Crystal & Case & Theory & Remark & Infrared intensity (per cell, field normal to the surface) [km/mol] \\
\hline
β-Si$_{3}$N$_{4}$(0001) with surface densities of 6.0 nm⁻² for NH$_{2}$ and 6.0 nm⁻² for NH & band of the antisymmetric deformation of CH3 bonded to Si (6 modes per cell) at the reacting site after the step N-H* + SiMe3Cl → N-SiMe3* + HCl, A$_{cell}$ = 1.5 nm² & r2SCAN+rVV10 & not checked against measurements; the product may have lower forms & 5.7 \\